RhAl(110) slab with one Zn atom substituted at the Rh site 4.3 Å below its Al/Rh-terminated surface; rev-vdW-DF2; Δz of Zn from the topmost clean-surface atoms (positive outward) -4.26 Å; displacement Δr of Zn from its nominal lattice site 0.07 Å; shortest Zn–Al distance 2.64 Å; shortest Zn–Rh distance 2.87 Å; AIM atomic charge q_Zn -0.39 e; maximal displacement magnitude among host atoms 0.10 Å
a-InGaZnO (In:Ga:Zn = 3:1:2), O atom (bonded to 1 In, 1 Ga and 2 Zn; 3.16 Å from the defect) at an O vacancy holding one H (charge -1; as H on metal; the missing O was bonded to 2 In, 1 Ga and 1 Zn; nearest metals Ga at 1.9 Å, Zn at 1.9 Å, In at 2.1 Å, In at 2.3 Å and In at 3.7 Å); HSE06 on r2SCAN geometries (remark: such values missed their lab check; a learned potential made the glass; metals trap two of the electrons, and in HSE06 such forms are almost never as stable as charge +1; the sign means little, as η is near 1); C_Q(¹⁷O) 3.19 MHz
wurtzite AlN with 16.7% In on the cation sublattice, fully relaxed, single Al40In8N48 SQS; DFT (LDA); open-circuit longitudinal sound velocity along the c axis 9.46 km s⁻¹
substitutional Cl on the O site in amorphous Ga-Zn-O (Ga:Zn = 1:5), Fermi level at the conduction band edge, reference states ½Cl2 and ½O2, oxygen site with original nearest neighbors Ga (1.84 Å) and Zn (1.96, 2.06, 2.15 Å); DD-PBE0 (remark: a learned potential made the glass; not checked against measurements; one site in one model); formation energy in charge state +1 2.45 eV